Calculated properties

Calculations on a lone Fe adatom on the H-terminated 4H-SiC(0001) surface, one H per top-layer Si with HSE06//r2SCAN+rVV10 (remark: the same calculation in r2SCAN+rVV10 missed its lab check on barriers) yield a lowest-barrier direction's hop activation energy of 0.637 eV.
With LAK on r2SCAN geometries, we obtain for an O atom (bonded to 2 Ga and 2 Zn at 1.85 to 2.27 Å) in amorphous Ga-Zn-O with Ga:Zn = 2:1 (undefected host, quenched structure no. 5) (remark: such values missed their lab check; a learned potential made the glass) a ¹⁷O quadrupole coupling constant (C_Q) of -3.18 MHz.
With r2SCAN, we obtain for an O atom (neighbours Zn at 1.91 Å (which has 4 O), Zn at 1.96 Å (4 O), In at 2.03 Å (2 O); 3.4 Å from the defect) at an O vacancy holding one H (charge 0; as H on metal; the missing O was bonded to 1 In and 2 Zn; nearest metals Zn at 1.8 Å, Zn at 1.9 Å, In at 2.5 Å, Zn at 2.8 Å and In at 3.0 Å) in amorphous indium gallium zinc oxide with an atomic ratio of In:Ga:Zn = 1:1:4 (remark: not checked against measurements; a learned potential made the glass; this form is never the stable one in HSE06) a ¹⁷O isotropic hyperfine coupling constant of -38.9 MHz, a ¹⁷O HFC tensor principal value of least magnitude of -19.4 MHz, a ¹⁷O hyperfine coupling A_yy (intermediate-magnitude principal value) of -19.6 MHz and a ¹⁷O hyperfine principal value (largest in magnitude) of -77.8 MHz.
Calculations on cubic CuZn (Pm-3m, no. 221) (under uniaxial tension along [100], all other stress components relaxed) with r2SCAN yield a [010] lateral strain at a longitudinal tensile strain of 1% of -0.5 %, a [010] lateral strain at a longitudinal tensile strain of 2.5% of -1.2 %, a [010] lateral strain at a longitudinal tensile strain of 3.1% of -1.4 %, a [010] lateral strain at a longitudinal tensile strain of 3.8% of -1.7 %, a [010] lateral strain at a longitudinal tensile strain of 4.4% of -2.0 % and a [010] lateral strain at a longitudinal tensile strain of 5% of -2.3 %.
Calculations on the gas-phase ion-pair formation e⁻ + InF3(OMe2) → InF3⁻ + Me2O⁺ + e⁻ with CCSD(T)//ωB97X-D3(BJ) (remark: not checked against measurements) yield a thermochemical reaction threshold ΔE(0 K) of 8.72 eV.
Calculations on Ti-N bond breaking by aqueous HCl etchant on surface-oxidized Ti nitride (surface cluster model TiF₃-NH₂) (via initial addition of the incoming ligand to the metal, 1 M etchant as a preformed complex, 3 added explicit waters) with ωB97M-V/C-PCM//B3LYP-D4 (remark: this method missed its lab check; the metal has fewer neighbors than in many solids, so may react far more easily than its film; the metal may hold too few waters; ωB97M-V's barriers on metals are below measured ones) yield an activation free energy at 25 °C (largest rise from the reactants or any earlier minimum) of 66.0 kJ mol⁻¹ and a log10 of the Eyring rate constant per bond (s⁻¹) at 25 °C and 1 M preassociated etchant of 1.2.
With r2SCAN, we obtain for interstitial sulfur diffusion in sinoite (disilicon dinitride oxide) (path: the lowest for long-range travel along one line, charge -2) (remark: not checked against measurements) an E_m(ΔV/V_0 = -1.5%, hydrostatic strain) of 0.989 eV, an E_m(ΔV/V_0 = +1.5%, hydrostatic strain) of 0.972 eV, an activation energy for migration under +2% biaxial strain in the (001) plane of 0.901 eV and a migration barrier E_m, uniaxially stressed along [100] to +1% strain of 0.974 eV.
With HSE06 (partly with r2SCAN force constants) + T-matrix and Boltzmann transport, we obtain for a substitutional chromium impurity at the indium site (CrIn) in InP (indium monophosphide) (1×10^20 uncharged defects per cm³, each with 3 unpaired electrons) (remark: the same calculation in r2SCAN missed its lab check; leaves out scattering by the defect's spin or reorientation; rough, as its electronic state depends on the k-points; rough, as an atom is too loosely held to be harmonic) a κ_lat at 300 K with the defects modeled as pure mass disorder of 45.0 W/(m·K) and a lattice thermal conductivity at 300 K with defect scattering from force-constant changes only of 14.0 W/(m·K).
With r2SCAN ΔSCF on r2SCAN+rVV10 geometries, we obtain for a Cl atom (bonded to Al) of intact adsorbed AlMe2Cl on Si(100)-(2×1):F with F–Si–Si–F dimers (adsorbed at an areal density of 0.85/nm²) (remark: not checked against measurements; at best metastable, as a reacted form is lower) a Cl 2p3/2 CLS relative to Cl bonded to Al in gas-phase dimethylaluminium chloride of -0.98 eV, an initial-state part of the Cl 2p3/2 shift (relative to Cl bonded to Al in gaseous AlMe2Cl) of 1.02 eV and a final-state (screening) part of the Cl 2p3/2 shift (relative to Cl bonded to Al in gaseous AlMe2Cl) of -2.00 eV.
With r2SCAN on HSE06 geometries, we obtain for the copper-lithium pair (CuZn–LiZn) in ZnO (zinc monoxide) (charge -1, spin 1/2, about Cs symmetry, nucleus: O with 3 Zn at 1.96 to 1.97 Å and 1 Cu at 2.01 Å, 2.01 Å from the atom with the most spin, mean of 2 alike) a spin-up minus spin-down electron count in the atom's Voronoi cell of 0.043 electrons.
With PBEsol on HSE06 geometries, we obtain for the carbon-yttrium pair (CO–YHf) in monoclinic hafnium(IV) oxide (charge 0, spin 1/2, on the O site with 3 Hf at a mean 2.08 Å, about C1 symmetry, nucleus: Hf with 6 O at 2.07 to 2.27 Å and 1 C at 2.23 Å, 2.23 Å from the atom with the most spin) (remark: the isotropic part lacks core polarization) a ¹⁷⁷Hf Fermi contact hyperfine interaction of -16.3 MHz and a ¹⁷⁷Hf anisotropic hyperfine parameter b (A∥ = a + 2b) of 1.19 MHz.
Calculations on subsurface interstitial O under the Al/Rh-terminated RhAl(110) surface (1.3 O atoms/nm², most stable site up to 2.15 Å deep) with r2SCAN+rVV10 on rescaled rev-vdW-DF2 geometries (remark: the same calculation in rev-vdW-DF2 missed its lab check on pure metals) yield an absorption energy E_abs (O from gaseous H₂O minus H₂, negative values exothermic) of 2.87 eV and an energy difference ΔE with respect to O at the surface adsorption site of 3.55 eV.
With r2SCAN, we obtain for the V_C–Cl complex in hexagonal Ta₂AlC (P6₃/mmc, no. 194) (Cl coordinated by 6 Ta and 6 C) an energy quantum of the softest of the three localised chlorine vibrations with the host held fixed of 42 meV, a Cl vibrational energy ħω (middle of three modes, frozen host lattice) of 42 meV and a ħω_max of the three Cl modes (fixed host) of 44 meV.
With PBEsol ΔSCF on r2SCAN+rVV10 geometries, we obtain for a C atom (bonded to 2 H and 2 C; C-C 1.52 to 1.53 Å) of intact adsorbed BuPO3H2 on amorphous Al2O3 with 7.2 OH per nm² (coverage 0.45 per nm²) (remark: not checked against measurements; one small patch, and a learned potential made the glass; the surface is metastable, as it has a lower form) a core-level C 1s binding-energy shift (relative to C bonded to 2 H and 2 C in gaseous BuPO3H2, 1.52 and 1.52 Å from its heavy neighbours) of -0.75 eV.
With r2SCAN, we obtain for Hf₀.₂₅Zr₀.₇₅O₂ (polar orthorhombic Pca2₁) doped with Sr on 3.12% of the cation sublattice and charge-balanced by vacancies on 1.56% of O sites (unstressed, one Zr₂₄Hf₇SrO₆₃ SQS, uniform polarization inversion, polar → tetragonal → reversed polar) (remark: the same calculation in r2SCAN+rVV10 missed its lab check; real films switch at far lower fields) an intrinsic E_c from the steepest slope of the path (forward) of 9.6 MV/cm and a homogeneous-switching coercive field from the path's steepest slope, backward of 5.9 MV/cm.
With LAK on r2SCAN geometries, we obtain for a Zn atom (bonded to 4 O; 3.39 Å from the defect) at an O vacancy with one H 3.7 Å away (charge -1; as H on metal; the missing O was bonded to 1 In, 1 Ga and 2 Zn; the metals nearest to the vacant site are Zn at 1.6 Å, In at 2.0 Å, In at 2.2 Å, Zn at 2.3 Å and Ga at 3.0 Å) in amorphous indium gallium zinc oxide with an atomic ratio of In:Ga:Zn = 4:2:3 (remark: such values missed their lab check; a learned potential made the glass; it may ionize in a larger cell; metals trap two of the electrons, and in HSE06 such forms are almost never as stable as charge +1; the sign means little, as η is near 1) a nuclear quadrupole coupling constant C_Q of ⁶⁷Zn of -15.2 MHz.
With RPBE, we obtain for a 3-atom Re cluster on Co(0001) (lowest form found, unreacted with the surface) (remark: the same calculation in r2SCAN+rVV10 missed its lab check) a −E_form per atom of the adsorbed cluster, relative to isolated adatoms (positive = stable) of 1.21 eV, a binding energy of one atom to the rest of the adsorbed cluster, relative to an isolated adatom (positive if bound) of 2.11 eV, a formation energy per metal atom (reference: bulk metal) of 2.00 eV and an energy released per atom on forming the adsorbed cluster from free gas-phase atoms (positive if exothermic) of 5.04 eV.
Calculations on a hydroxyl's H at an O vacancy holding two H (charge +2) in a-InGaZnO₄ obtained at a quenching rate of 3 K ps⁻¹ with LAK on r2SCAN geometries (remark: such values missed their lab check, which had only other elements; a learned potential made the glass; some sites include a lasting rearrangement of the glass) yield a mean abs(C_Q) for ²H over 8 sites of 0.236 MHz, a min abs(C_Q) for ²H over 8 sites of 0.142 MHz, a ²H quadrupole coupling e²qQ/h (C_Q), largest magnitude among 8 sites of 0.296 MHz and a 1σ spread in the magnitude of C_Q(²H) across 8 sites of 0.049 MHz.
Calculations on an F atom (in F5W; bonded to W; F-W 1.89 Å) of the adsorbed product of the step S-H* + WF6 → S-WF5* + HF on SH/H-terminated Ge(100)-(2×1) (one of each per dimer, all SH on the same side of the dimer row) (adsorbed at an areal density of 0.78/nm²) with PBEsol ΔSCF on r2SCAN+rVV10 geometries (remark: its lab check passed, but had no case like this; the product may have lower forms; less sure, as electrons probably drifted into a level that the hole pulls down) yield an E_B(F 1s) (adsorbate-free surface E_vac = 0, calibrated to one experimental line) of 689.41 eV.
With r2SCAN-D4//ωB97X-D3(BJ), we obtain for the gas-phase dissociation Ni(OH)(dmap) → Ni(dmap) + OH (dmap: 1-dimethylamino-2-propoxo) (remark: not checked against measurements) a bond dissociation energy at 0 K of 4.34 eV.
Calculations on AlH(CH₃)₂Cl_ads → AlH(CH₃)₂_ads + Cl_ads on aluminum-terminated NiAl(100) with RPBE//rev-vdW-DF2 (remark: this method puts whole depositions too far uphill; a bond is so stretched that an adsorbate may be little more than its pieces) yield a Δ_rE for separately adsorbed species of -0.24 eV.
With r2SCAN, we obtain for the V_C–Cl complex in hexagonal V₂AlC (vanadium aluminium carbide) (P6₃/mmc, no. 194) (Cl in 6-fold V coordination) a shortest Cl-V interatomic distance of 2.17 Å and a Cl–vacancy distance (vacancy on the nearest ideal C site) of 0.00 Å.
With rev-vdW-DF2, we obtain for H₂O₂* → 2 OH* on O-precovered Ir(111) (9.7 O/nm²) (surface cell area 1.03 nm²) (remark: this method missed its lab check on clean surfaces' barriers; a structure isn't fully relaxed; the layer rearranges into a higher form than its reference, and a lower one may exist; the search may have missed a lower arrangement of the layer; any barrier to entering the layer is left out) an E_TS − E(gas-phase reactant) of -0.16 eV.
Calculations on a substitutional molybdenum impurity at the aluminum site (MoAl) in cubic InAl₃P₄ (P-43m, no. 215) (alloy with an ordered atomic arrangement) with r2SCAN yield a Bader charge of the Mo atom in charge state +2 of 1.15 e and a Bader charge of the Mo atom in charge state +1 of 1.10 e.
With r2SCAN + harmonic transition-state theory, we obtain for interstitial chlorine diffusion in hexagonal VN (vanadium(III) nitride) (P-6m2, no. 187) (parallel to [001], the direction of highest diffusivity, in Cl₂ gas at 1 bar, treated as a dilute solid solution with no compound phases, at equilibrium Cl replaces one N and pushes it off its site) (remark: not checked against measurements; the lowest interstitial has a host atom off its site, which may take a high barrier to reach; in the undisturbed crystal it would dissolve less, bind to vacancies much more strongly and perhaps move faster; the small cell strains the interstitial, raising its energy; the small cell strains the saddle, raising its energy; one saddle of the network is mostly a move of host atoms, with an assumed prefactor; a lower path may have been missed) a log10 P (permeability in atoms/m/s, T = 100 °C) of -168.6, a log10 P (permeability in atoms/m/s, T = 400 °C) of -85.8 and a log10 P (permeability in atoms/m/s, T = 800 °C) of -47.2.
With rev-vdW-DF2//r2SCAN+rVV10, we obtain for the reaction N2H4 → NHNH2* + H* (dissociative adsorption) on bare Cu(110) (1.08 nm² cell) (remark: r2SCAN+rVV10 missed its lab check on barriers) an activation energy from the adsorbed state of 1.09 eV, an energy of the transition state above the separated reactants of -0.14 eV and a reverse barrier of 0.51 eV.
Calculations on single F atom on free-standing 1H-WS₂ (monolayer), two S vacancies, one per face, at the shortest possible distance (landing-site geometry) with HSE06-D3(BJ) on r2SCAN+rVV10 geometries yield a total spin magnetic moment of 1 μ_B and a calculated E_LUMO − E_HOMO at Γ (79 sheet atoms per periodic cell) of 1.02 eV.
Calculations on the reaction Si-C + CH3OH → Si-OCH3 + H-C of one molecule with one Si-C bond in amorphous organosilica (SiCOH) with a quarter of its siloxane linkages replaced by Si-CH₂-Si (represented by Si₃₂C₁₆O₄₈H₃₂) (lowest located in a site search for this bond type) with PBE0-D3(BJ) on r2SCAN+rVV10 geometries (remark: the same calculation in r2SCAN+rVV10 missed its lab check on reaction energies; the glass is a bond-switching model) yield a Δ_rE relative to the infinitely separated molecule and glass, negative if exoergic of -1.28 eV.
With r2SCAN+rVV10, we obtain for the band of the N-H stretch of hydrogen-bonded NH bonded to two Si (the lower in wavenumber of 2 such; one mode per cell) at the reacting site after the step N-H* + SiCl4 → N-SiCl3* + HCl on β-Si3N4(0001) with 6.0 NH2 and 6.0 NH per nm² (1.5 nm² cell) (remark: such values missed their lab check in r2SCAN+rVV10; the product may have lower forms) a harm. freq. of 2987 1/cm and a harmonic wavenumber after deuteration (H → D) of 2186 1/cm.
Calculations on a surface Cu atom (bonded to O; 1.0 Å below the adsorbate-free surface's top heavy atom; one of 3 alike) beside reacted SiH2(NHtBu)2 (split into C8H21N2Si (on Cu and O) and OH (with O from the slab, with no bond to the surface)) on bare (111) face of Cu₂O (adsorbed at an areal density of 0.81/nm²) with HSE06 ΔSCF on r2SCAN+rVV10 geometries (remark: its lab check passed, but had no case like this; another termination may be more stable; the surface is metastable, as it has a lower form; includes a rearrangement of the slab; other products may be lower; less sure for a transition metal in a compound) yield a Cu 2p3/2 relative binding energy (substrate line set to zero) of 0.22 eV.
With PBEsol + Landauer transport, we obtain for Mg at the symmetric tilt GB in hcp Ru with boundary plane (20-21) and tilt axis [1-210] (Ru-site substitution, solute areal density 4.18 nm⁻²) (remark: the same calculation in r2SCAN missed its lab check on pure metals' clean boundaries; may not be converged) a Δγ_GB (specific resistance change from the clean GB) of 0.324 fΩ m², a resistance–area product (RA) of 0.796 fΩ m², a mean electron reflectance of 54.3 % and an areal Landauer conductance of 0.6823 ×10¹⁵ S/m².
With r2SCAN, we obtain for the yttrium-hydrogen pair (Y_Zr–Hᵢ) in HfZrO₄ (hafnium zirconate) (Pc, no. 7) (ordered alloy, lowest-energy configuration for each charge state) (remark: not checked against measurements) a lowest principal elastic dipole moment at charge 0 (positive sign: defect expands the lattice) of 6.4 eV, a median of the three elastic dipole tensor eigenvalues for the defect with charge 0 (positive when the crystal tends to expand) of 11.1 eV and a largest principal value of the elastic dipole tensor in charge state 0 (positive for lattice expansion) of 12.5 eV.